Simulation summary

Crystal	Space group	Case	Theory	Electron affinity (EA) [eV]
InGaAs2(100) surface	Pmn2_1	4.2 Å film	DFT-PBEsol	3.68
GeSiO4(010) surface	Cmmm	6.1 Å film	HSE06@PBE	4.79
Mo2SeS3	-	two-dimensional crystal	rSCAN	4.13
Si2N2O (disilicon dinitride oxide)	-	(010) slab, about 8 Å thick, with Sb for the outermost N	DFT-PBEsol	2.83